r²SCAN predicts that monoclinic CaYGaGeO₆ [Pc, no. 7] has an electronic permittivity by r2SCAN of 4.08.
r²SCAN+rVV10 gives monoclinic Ru₂AsP [P2₁/m, no. 11] a density of 8.99 g/cm³, an energy above competing phases of 46 meV/atom, a cohesive energy of 5.47 eV/atom and a states at Fermi level of 0.17 per eV per atom.
r²SCAN+rVV10 predicts that GaTaMo2Te3 [P21/m] has a bulk modulus of 35 GPa.
r²SCAN+rVV10 predicts that hexagonal NaTaSe₂ [P-6m2, no. 187] has a formation energy of -1.09 eV per atom.
r²SCAN+rVV10, against HSE06's band edges gives Sn on Sb's site in BiSbO3 [P21/c] a defect's donor level, below the conduction-band bottom of 1.79 eV, a defect's acceptor level, above the valence-band top of 1.57 eV and a defect's deepest level, from the nearer band edge of 1.57 eV.
HSE gives tetragonal Rb₂TaNbO₆ [P4mm, no. 99] a calculated band gap of 3.17 eV.
the study of adsorption in HSE06 (starting from r²SCAN's structures) predicts that the (100) surface of triclinic Hf₁₀TaNbSi₂₀As₄ [P-1, no. 2] has an adsorption energy of H by HSE06 of -0.50 eV, an adsorption energy of OH by HSE06 of 0.23 eV and an adsorption energy of H less that of OH by HSE06 of -0.73 eV.
r²SCAN+rVV10 gives RbNaSr2Ru6As6 [P4mm] a shear modulus of 29 GPa and a Young's modulus of 73 GPa.
r²SCAN gives the (20-1) surface of triclinic GdAl₂₃GeSi₅O₄₈ [P1, no. 1] (remark: may be polar) a surface energy of 1.31 J/m².
r²SCAN predicts that cubic ZrGa₃ [Pm-3m, no. 221] has a density of 7.29 g/cm³, an energy above competing phases of 40 meV/atom, a cohesive energy of 4.03 eV/atom and a states at Fermi level of 0.36 per eV per atom.
r²SCAN+rVV10, against HSE06's band edges gives interstitial H in GaB4As5 [C2] a defect's deepest level, from the nearer band edge of 0.53 eV, a defect's donor level, below the conduction-band bottom of 1.23 eV, a defect's acceptor level, above the valence-band top of 0.53 eV and a formation energy of interstitial H⁺ at the valence-band top of 1.88 eV.
r²SCAN predicts that orthorhombic LaFe₃ [Cmcm, no. 63] has a density of 7.03 g/cm³, an energy above competing phases of 224 meV/atom, a cohesive energy of 4.26 eV/atom and a states at Fermi level of 0.68 per eV per atom.
r²SCAN gives rhombohedral YPaAs₂ [R-3m, no. 166] a formation energy of -1.50 eV per atom.
r²SCAN gives ScGa3O6 [Cm] a density of 5.22 g/cm³ and a cohesive energy of 5.47 eV/atom.
r²SCAN predicts that the (01-18) surface of rhombohedral Ga₇Al₈SbAs₁₆ [R3m, no. 160] has a surface energy of 0.65 J/m².
r²SCAN predicts that orthorhombic MgZnTe₂ [Pna2₁, no. 33] has a volume of 31.2 Å³ per atom.